Computed values

| Formula | Space group | Method | Formation energy per atom [eV/atom] |
|---|---|---|---|
| Ta5Al | C2/m | HSE06 | -0.11 |
| Ti4AuAl3 | P4/mmm | r²SCAN+SOC | -0.46 |